At the r2SCAN meta-GGA level, the 119Sn Mössbauer spectrum of ScIr4Sn6 (I-42m) shows a mean isomer shift against CaSnO3 or SnO2 of 1.70 mm/s. According to r2SCAN meta-GGA, the 119Sn Mössbauer spectrum of Sn$_3$In$_{13}$ (Amm2, no. 38) has a mean isomer shift against CaSnO3 or SnO2 of 2.69 mm/s. According to r2SCAN meta-GGA, the 119Sn Mössbauer spectrum of Sn$_3$GaCa$_3$ (C2/m, no. 12) has a mean isomer shift against CaSnO3 or SnO2 of 2.03 mm/s. According to r2SCAN meta-GGA, the 119Sn Mössbauer spectrum of Sr2Au3GaSn4 (P-4m2) has a mean isomer shift against CaSnO3 or SnO2 of 2.02 mm/s. According to r2SCAN meta-GGA, the 119Sn Mössbauer spectrum of Sn$_3$InNb$_{12}$ (Pmmm, no. 47) has a mean isomer shift against CaSnO3 or SnO2 of 1.40 mm/s. At the r2SCAN meta-GGA level, the 119Sn Mössbauer spectrum of Sn$_2$ZnIrSr (P4/nmm, no. 129) shows a mean isomer shift against CaSnO3 or SnO2 of 1.73 mm/s. According to r2SCAN meta-GGA, the 119Sn Mössbauer spectrum of Zr2Ir3Sn2 (R3m) has a mean isomer shift against CaSnO3 or SnO2 of 1.35 mm/s. At the r2SCAN meta-GGA level, the 119Sn Mössbauer spectrum of Sr2CuAu3Sn4 (P-4m2) shows a mean isomer shift against CaSnO3 or SnO2 of 2.00 mm/s. At the r2SCAN+rVV10 level, the 119Sn Mössbauer spectrum of SnSr$_2$Se$_5$ (P2$_1$2$_1$2, no. 18) shows a mean isomer shift against CaSnO3 or SnO2 of 1.60 mm/s. According to r2SCAN meta-GGA, the 119Sn Mössbauer spectrum of ScZr4Ni5Sn5 (R3m) has a mean isomer shift against CaSnO3 or SnO2 of 1.54 mm/s. At the r2SCAN meta-GGA level, the 119Sn Mössbauer spectrum of Ca2Pd3Sn5 (Cmc21) shows a mean isomer shift against CaSnO3 or SnO2 of 2.05 mm/s. At the r2SCAN meta-GGA level, the 119Sn Mössbauer spectrum of SnNbTiN (P-6m2, no. 187) shows a mean isomer shift against CaSnO3 or SnO2 of 1.98 mm/s. According to r2SCAN meta-GGA, the 119Sn Mössbauer spectrum of Sn$_4$Mg$_3$ScSr$_2$ (P-4m2, no. 115) has a mean isomer shift against CaSnO3 or SnO2 of 2.01 mm/s. At the r2SCAN meta-GGA level, the 119Sn Mössbauer spectrum of Sn$_3$InPd$_{12}$ (P4/mmm, no. 123) shows a mean isomer shift against CaSnO3 or SnO2 of 1.69 mm/s. At the r2SCAN meta-GGA level, the 119Sn Mössbauer spectrum of Sn$_4$RhNi$_2$ (R-3m, no. 166) shows a mean isomer shift against CaSnO3 or SnO2 of 1.90 mm/s. According to r2SCAN meta-GGA, the 119Sn Mössbauer spectrum of Sn$_5$InMg$_6$ (Immm, no. 71) has a mean isomer shift against CaSnO3 or SnO2 of 2.44 mm/s.